Simulation summary

Calculations on Gd16Si8O39 in P1, triclinic with r2SCAN meta-GGA yield an atomic volume of 13.1 Å³ per atom.